Computed values

Compound	Space group	Functional	Bulk modulus B0 [GPa]
FePt6Cu	Fm-3m	DFT-r2SCAN	246
Bi2PoTe2	C2/m	r2SCAN+rVV10	32
As₂Co₃Pd	No. 99	DFT-r2SCAN	162
BaCs₂Te₂	No. 72	r2SCAN+rVV10	11
matlockite-type strontium fluoroiodide	-	r2SCAN+rVV10	25
In₂SeTe	No. 8	r2SCAN+rVV10	25
CaTiN2	Pmmn	DFT-r2SCAN	131
CdLu₃N	No. 221	DFT-r2SCAN	100
F₁₁In₃Mn₃	No. 1	r2SCAN+U	48
BiLi₂Mg₄SbTe₂	No. 8	r2SCAN+rVV10	37
LiMgO₄V	No. 63	DFT-r2SCAN	104
Co₅Mg₆Zn	No. 74	DFT-PBEsol	78
CuMnInO3	R3m	r2SCAN+U	130
Bi₆Ca₅Cl₆NiO₁₂	No. 6	r2SCAN+rVV10	48
Fe₂Mg₆Ni₃O₁₂	No. 164	r2SCAN+U	178
Nb₄Se₆Te₂Ti	No. 194	DFT-PBEsol	81
HN₅OSi₄	No. 8	r2SCAN+rVV10	127
aluminum antimonate	No. 65	DFT-r2SCAN	226
Co(H₂PO₂)Cl·H₂O	No. 61	r2SCAN+U+rVV10	27
Sc2BC2F	Pnma	DFT-r2SCAN	109
HgO₂Rb₂	No. 139	DFT-r2SCAN	29
Co₃NiY₆	No. 8	DFT-r2SCAN	55
GaNi₅Ti₆	No. 2	DFT-r2SCAN	156
AlCo₂Sc₃	No. 227	DFT-r2SCAN	78